We ran r2SCAN+rVV10 and r2SCAN on Sb6O5F8 [P1] and found that its vibrational frequency with the highest IR intensity is 541 cm-1, its highest infrared intensity among the vibrational modes is 859 km/mol, its sum of IR intensities is 10398 km/mol and its highest polar longitudinal optical phonon frequency is 812 cm-1.
We ran r2SCAN on Li4GeO4 [Cmcm] and found that its vibrational frequency with the highest IR intensity is 432 cm-1, its highest infrared intensity among the vibrational modes is 680 km/mol, its sum of IR intensities is 4356 km/mol and its highest polar longitudinal optical phonon frequency is 843 cm-1.
When CaAl2Cl8 [I41/acd] is calculated with r2SCAN+rVV10 and r2SCAN, the vibrational frequency with the highest IR intensity is 488 cm-1, the highest infrared intensity among the vibrational modes is 484 km/mol, the sum of IR intensities is 2260 km/mol and the highest polar longitudinal optical phonon frequency is 544 cm-1.
When IrSi3As2 [P1] is calculated with r2SCAN, the vibrational frequency with the highest IR intensity is 442 cm-1, the highest infrared intensity among the vibrational modes is 205 km/mol, the sum of IR intensities is 1526 km/mol and the highest polar longitudinal optical phonon frequency is 518 cm-1.
We ran r2SCAN+rVV10 and r2SCAN on K3SbSe4 [R3c] and found that its vibrational frequency with the highest IR intensity is 157 cm-1, its highest infrared intensity among the vibrational modes is 255 km/mol, its sum of IR intensities is 877 km/mol and its highest polar longitudinal optical phonon frequency is 261 cm-1.
When C10H6CuN4NiS4 [P42/mmc] is calculated with r2SCAN+U+rVV10 and HSE06, the vibrational frequency with the highest IR intensity is 1194 cm-1, the highest infrared intensity among the vibrational modes is 1995 km/mol, the sum of IR intensities is 4701 km/mol and the highest polar longitudinal optical phonon frequency is 3382 cm-1.
When CuSc5Te8 [F-43m] is calculated with r2SCAN+rVV10 and r2SCAN, the vibrational frequency with the highest IR intensity is 179 cm-1, the highest infrared intensity among the vibrational modes is 3443 km/mol, the sum of IR intensities is 5401 km/mol and the highest polar longitudinal optical phonon frequency is 262 cm-1.
We ran r2SCAN on Ti3Ni4Bi4 [I-42m] and found that its vibrational frequency with the highest IR intensity is 233 cm-1, its highest infrared intensity among the vibrational modes is 1240 km/mol, its sum of IR intensities is 3876 km/mol and its highest polar longitudinal optical phonon frequency is 272 cm-1.
We ran r2SCAN+U and HSE06 on Ba4Mn3HfO12 [R-3m] and found that its vibrational frequency with the highest IR intensity is 552 cm-1, its highest infrared intensity among the vibrational modes is 4188 km/mol, its sum of IR intensities is 21304 km/mol and its highest polar longitudinal optical phonon frequency is 745 cm-1.
When CaLaAgF6 [P3] is calculated with r2SCAN, the vibrational frequency with the highest IR intensity is 218 cm-1, the highest infrared intensity among the vibrational modes is 717 km/mol, the sum of IR intensities is 2444 km/mol and the highest polar longitudinal optical phonon frequency is 426 cm-1.
When Mg2Ge3O8 [C2/m] is calculated with r2SCAN, the vibrational frequency with the highest IR intensity is 438 cm-1, the highest infrared intensity among the vibrational modes is 2751 km/mol, the sum of IR intensities is 8343 km/mol and the highest polar longitudinal optical phonon frequency is 782 cm-1.
We ran r2SCAN+rVV10 and r2SCAN on Pb5S2I6 [C2/m] and found that its vibrational frequency with the highest IR intensity is 266 cm-1, its highest infrared intensity among the vibrational modes is 649 km/mol, its sum of IR intensities is 2998 km/mol and its highest polar longitudinal optical phonon frequency is 287 cm-1.